Simulation summary

We ran r2SCAN+rVV10 on Cu diffusion along the coincidence interface of Ru(0001) with two sheets of graphene (lattice-matched at 13:16 surface cells with a 13.9° twist, mismatch strain of -1% and -1% taken up by graphene) (remark: the same calculation in r2SCAN missed its lab check; an idealized interface) and found that its energy of the substitutional Cu above the most stable state of Cu there is 0.00 eV and its energy of the pair of substitutional Cu and a vacancy on Ru sites above the most stable state of Cu there is 1.09 eV.